| formula | symmetry | case | functional | remark | result |
|---|---|---|---|---|---|
| wurtzite GaN | P63mc | interstitial Ag, charge +2, spin 1/2, about Cs symmetry, nucleus: Ga with 4 N at 1.88 to 2.03 Å and 1 Ag at 2.53 Å, 4.24 Å from the atom with the most spin, mean of 2 alike | hybrid DFT (HSE06) | - | CQ(⁶⁹Ga) -31.4 MHz; asymmetry parameter η 0.42; Voronoi atomic spin population ρ 0.000 electrons; integrated d spin density inside the atomic PAW sphere 0.001 electrons |
| β-Ga2O3 | C2/m | Li on Ga's site next to Zr on Ga's site, charge +1, spin 1, on the Ga site with 4 O at a mean 1.84 Å and the Ga site with 6 O at a mean 2.00 Å, about C1 symmetry, nucleus: Ga with 4 O at 1.81 to 1.89 Å, 3.54 Å from the atom with the most spin | PBEsol on HSE06 geometries | the sign means little, as η is near 1 | CQ(⁶⁹Ga) -20.2 MHz |